First-principles data

orthorhombic Pt7Ir (Cmmm), -1.5% biaxial strain in the (001) plane
functional: DFT-r2SCAN
DOS within ~0.2 eV of E_F: 1.524 states/eV per atom

Co3PtSi4 (R3)
functional: DFT-r2SCAN
DOS within ~0.2 eV of E_F: 0.415 states/eV per atom

monoclinic SnGe5S6 (Pm)
functional: DFT-PBEsol
crystal density: 4.600 g/cc
mean NN distance: 2.549 Å
lattice parameter a: 3.883 Å
cell length b: 11.47 Å
lattice constant c: 5.469 Å
cell angle beta (conventional cell): 91.96 deg

rhombohedral Cu2Ni2Co (R3m), +1.5% biaxial strain in the (0001) plane
functional: MACE-MPA-0 (machine-learned potential)
atomic volume: 12 Å^3/atom

tetragonal Sc4GaN5 (I4/m)
functional: PET-OMat-S (machine-learned potential)
formation energy: -1.5 eV atom⁻¹

FeB-type titanium monoboride, +2% biaxial strain in the (001) plane
functional: DFT-PBEsol
maximum first-shell Ti–neighbour separation r_max: 2.512 Å
out-of-plane strain normal to (001): -0.762 %

rock-salt lithium bromide (Fm-3m), +3.6% shear strain between [001] and [110]
functional: DFT-r2SCAN
strain energy E_s: 1.768 meV atom⁻¹
shear stress σ_s: 0.766 GPa

BaPbZr2O6 (I-42m)
functional: DFT-PBEsol
computed band gap: 3.2 eV